Calculated properties

(001)-oriented RuGa2 surface (Fddd, no. 70), film thickness 6.5 Å
functional: MACE-MPA-0 (machine-learned potential)
surface energy: 1.3 J/m2

Al12Co2Ni (C2/m)
functional: vdW-DF2
calculated band gap: 0.0 eV

Ti3SiO (Cmcm, no. 63), N substitutional on O, site fraction 1/6
functional: r²SCAN
density of states within about 0.4 eV of the Fermi level: 0.472 states/eV per atom

ScHfIr2 (Immm)
functional: HSE12s
calculated band gap: 0.0 eV